Calculated properties

Q: What does DFT-r2SCAN give for Sc12Co5Te (space group Immm, No. 71)?
A: The resistivity–mean free path product along the worst axis is 65.6 ×10⁻¹⁶ Ω m² and the spin polarization of the current is 49 %.